r2SCAN gives a free-standing (111) slab, 1.86 nm thick, of Cu (copper) in No. 225 (9 atomic layers, with 9 H atoms/nm² adsorbed in an ordered layer on the top face, 300 K, current along [1-21]) (remark: not checked against measurements) a ballistic conductance per width of 21.5 G₀/nm, a ballistic conductance per cross-sectional area of 0.898 ×10¹⁵ S/m², a ratio to the bulk's ballistic conductance per area of 0.795, a ratio to the bulk's conductivity (at the same constant relaxation time) of 0.592 and a ratio to the clean film's ballistic conductance (along the same crystal direction) of 0.815.

PBEsol on rescaled r2SCAN geometries gives a free-standing (110) slab, 0.91 nm thick, of WSi2 (tungsten silicide) in No. 139 (4 atomic layers, 300 K, current along [1-10]) (remark: not checked against measurements) a ballistic conductance per width (Fermi level shifted by -0.2 eV) of 7.91 G₀/nm, a ballistic conductance per width (Fermi level shifted by -0.1 eV) of 7.45 G₀/nm, a ballistic conductance per width (Fermi level shifted by +0.1 eV) of 6.17 G₀/nm and a ballistic conductance per width (Fermi level shifted by +0.2 eV) of 6.42 G₀/nm.